{"formula": "InVO4", "sg": "Cmcm", "case": "Si on V's site, in the growth that favours it most", "xc": "r²SCAN with HSE06 band edges", "remark": "further charges may be stable", "formation energy with Fermi level at valence band top (charge 0) [eV]": 1.91, "formation energy with Fermi level at valence band top (charge -1) [eV]": 3.76}
{"formula": "CaSn2F6", "sg": "P-1", "case": "O on F's site, site 2i at 0.41 0.94 0.11, in the growth that favours it most", "xc": "r²SCAN+rVV10 with HSE06 band edges", "formation energy with Fermi level at valence band top (charge +2) [eV]": -0.47}